Formula, Space group, System, Method, Remark, Result
Ti2AgAl3, Cmmm, -, DFT-PBEsol, -, bulk modulus 119 GPa
intermetallic SrTiSn3(11-20) surface, P63/mmc, film 6.9 angstroms in thickness, vdW-DF-cx, doubtful: it includes the strain energy of another functional's geometry, surface energy per unit area 1.1 J/m^2
TbNiAl2, Cmcm, "(001) surface, 10.3 Å film", DFT-PBEsol, -, WF 4.0 eV
copper indium antimonide (CuIn6Sb2), P-62m, "(10-10) surface, film 20.4 angstroms in thickness", BEEF-vdW, -, theoretical E_g 0.0 eV
intermetallic Mn3Fe3Co(11-20) surface, R3m, film 6.1 angstroms in thickness, optPBE-vdW, not the ground state; doubtful, density of states within about 0.2 eV of the Fermi energy 1.274 states/eV per atom; spin polarization around the Fermi energy -5.10 %; largest atomic spin magnetic moment 2.981 μB
yttrium manganese platinum silicide (Y2MnPt3Si4), P-4m2, "neutral Si_Pt (4-fold site), pure-element reservoirs, 30-atom supercell", r2SCAN+rVV10, -, E_f 0.1 eV
hafnium aluminum nitride (Hf3AlN), Cmcm, "B_N, 1 in every 6 substituted", DFT (r2SCAN), -, density of states within about 0.4 eV of the Fermi energy 0.474 states/eV per atom
CuBaBSe3(001) surface, C2/m, film 21.2 angstroms in thickness, DFT (r2SCAN), -, ionisation energy 4.4 eV
intermetallic Fe5CoPd2Ni2, P4/mmm, -, MACE-MPA-0 (machine-learned potential), -, shear modulus (VRH average) 63.90 GPa; Young's modulus (Voigt–Reuss–Hill average) 169.2 GPa; elastic modulus C11 258.7 GPa; elastic modulus C12 64.49 GPa; elastic modulus C13 148.4 GPa; elastic modulus C33 211.5 GPa
Mg2Ir3Zn6, C2/m, "(100) surface, 8.6 Å film", MS1, doubtful: it includes the strain energy of another functional's geometry, surface energy per unit area 1.5 J/m^2
strontium magnesium phosphide (SrMg2P2), P-3m1, "(11-20) surface, film 8.6 angstroms in thickness", mBEEF, doubtful: it includes the strain energy of another functional's geometry, surface energy per unit area 0.9 J/m^2
francium sodium bromide (Fr2Na3Br5), C2/m, "(010) surface, film 4.7 angstroms in thickness", DFT (r2SCAN), -, ionisation energy 5.7 eV
TaMoS2Se2, Pmc21, "neutral Ta-on-Mo antisite, 24-atom cell, from the pure elements", optB88-vdW, doubtful: it includes the strain energy of another functional's geometry, E_f -0.4 eV
intermetallic ZrVAg2Ga4, P4mm, -, DFT (r2SCAN), "doubtful: the cells may be in different spin or electronic states, so their differences needn't come from the stated change", density of states within about 0.4 eV of the Fermi energy 0.546 states/eV per atom
C15 Co2Sc, -, -, hybrid DFT (HSE06), "doubtful: the cells may be in different spin or electronic states, so their differences needn't come from the stated change", density of states within about 0.4 eV of the Fermi energy 0.441 states/eV per atom; spin polarization around the Fermi energy -36.78 %; largest atomic spin magnetic moment 1.672 μB
aluminum selenide (Al5Se8), -, "film, in (001) orientation,, film thickness ~10 Å", hybrid DFT (HSE06), -, theoretical E_g 0.0 eV
Si2CN4, Pc, "Mg_Si, 1 in every 8 substituted", DFT-PBEsol, doubtful: it relaxed to a cell whose proportions differ from the given one's by over 8%, cell spin magnetic moment 2 μB; largest atomic spin magnetic moment 0.208 μB
barium manganese tungsten oxide (Ba2MnWO6), I4/mmm, "S_O, 1 in every 18 substituted", DFT-PBEsol, not the ground state, cell spin magnetic moment 15 μB; largest atomic spin magnetic moment 4.086 μB
MgBaAsH(11-20) surface, P3m1, film 9.0 angstroms in thickness, DFT (r2SCAN), -, EA 2.2 eV
intermetallic Ti2Cu3Al(10-10) surface, P63/mmc, film 8.5 angstroms in thickness, r2SCAN+D3(BJ), -, WF 4.0 eV
Sc6InGa5, Immm, "neutral Sc-on-Ga antisite (site 1 of 3), 24-atom cell", DFT (r2SCAN), -, density of states within about 0.4 eV of the Fermi energy 0.715 states/eV per atom
intermetallic Sc5Ru4In(110) surface, P4/mmm, film 6.8 angstroms in thickness, DFT-PBEsol, -, theoretical E_g 0.0 eV
TlSe-type GaInSe2(100) surface, -, film 4.1 angstroms in thickness, DFT (LDA), -, surface energy per unit area 0.4 J/m^2
GeSiCSn, Pmm2, "(010) surface, 16.9 Å film", hybrid DFT (HSE06), doubtful, density of states within about 0.2 eV of the Fermi energy 0.190 states/eV per atom